{"formula": "gas-phase reaction Co(acac)(C4H6) → Co(acac) + butadiene", "case": "C4H6: butadiene, acac: acetylacetonato", "xc": "PBE0-D3(BJ)", "remark": "a ground state's spin is unsure", "r_min(Co–C), leaving ligand, reactant [Å]": 2.070, "largest Co-C separation between the centre and the leaving ligand in the reactant [Å]": 2.147, "Σ(Wiberg-Mayer bond orders) to the leaving ligand": 1.28, "total Bader charge of the departing ligand in the reactant complex [e]": -0.34, "electronic dissociation energy to unrelaxed fragments [kJ mol⁻¹]": 292}
{"formula": "gas-phase reaction CoCp(CO)2 → Co(CO)2 + Cp", "xc": "PBE0-D3(BJ)", "r_min(Co–C), leaving ligand, reactant [Å]": 2.056, "largest Co-C separation between the centre and the leaving ligand in the reactant [Å]": 2.095, "Σ(Wiberg-Mayer bond orders) to the leaving ligand": 1.05, "total Bader charge of the departing ligand in the reactant complex [e]": -0.23, "electronic dissociation energy to unrelaxed fragments [kJ mol⁻¹]": 444}